Within r2SCAN+rVV10, a bilayer of WSiGeN4 (N-Ge-N-W-N-Si-N from the bottom) on WSi2N4 in AbBcBbA AbBcBbA stacking (stacking order: bottom → top, anions: uppercase, in-plane lattices: strained to match) (remark: not checked against measurements) is found to have an energy relative to AbBcBbA BcCaCcB stacking of 70.88 meV per unit cell, an interlayer spacing between the facing atomic planes of 3.450 Å and an electrostatic potential step (vacuum above minus below) of 543.6 mV.
Within LAK on r2SCAN geometries, an O atom (bonded to 3 Ga at 1.86 to 1.92 Å) in amorphous Ga2O3 (defect-free, quenched sample 5) (remark: such values missed their lab check; a learned potential made the glass) is found to have a quadrupole coupling C_Q of ¹⁷O of 5.20 MHz.
gaseous CoCp(PF3) (name: (cyclopentadienyl)(trifluorophosphine)cobalt) was studied in ωB97M-V//ωB97X-D3(BJ), where its ground-state spin multiplicity equals 3.
Within hybrid DFT (HSE06), a La–vacancy defect pair ($\mathrm{La_{Zr}}$–$\mathrm{V_{O}}$) in HZO (space group Pc) (O site, 1 Hf + 2 Zr neighbours at a mean 2.11 Å, net moment 1 μB at charge -2 and 0 μB at charge -3) (remark: one charge is never the lowest (negative U)) is found to have a mass-weighted displacement ΔQ between the charge states (-2/-3) of 2.76 amu^½ Å and a largest displacement of an atom between the charge states (-2/-3) of 0.19 Å.